{"compound": "iron digermanide", "space_group": "Fmmm, No. 69", "system": "-2% biaxial strain parallel to (001)", "method": "CHGNet 0.3.0 (machine-learned potential)", "atomic volume [Å³/atom]": 14}
{"compound": "LaBiAl₂O₆", "space_group": "I4̄2m, No. 121", "system": "+3.6% biaxial strain parallel to (001)", "method": "PBE0@PBE", "calculated E_g [eV]": 4.6}
{"compound": "ScAlO3 perovskite", "space_group": "Pnma", "system": "-3% uniaxial strain along [001]", "method": "rigid-ion Morse (force field)", "E_strain [meV per atom]": 9.167, "uniaxial tensile stress (negative in compression) [GPa]": -10.10}
{"compound": "AgCuHgI4", "space_group": "P222", "system": "+0.8% biaxial strain in the (100) plane", "method": "GGA-PBE", "E_strain [meV per atom]": 0.192, "average in-plane stress (tensile positive) [GPa]": 0.119}